First-principles data

| Compound | Symmetry | Method | Remark | Mixing energy relative to Li2BaCaAs2 and Li2BaCaSb2 in the P-3m1 structure [meV atom⁻¹] |
|---|---|---|---|---|
| Li4Ba2Ca2SbAs3 | Cm | LDA | doubtful: it includes the strain energy of another functional's geometry | 10.33 |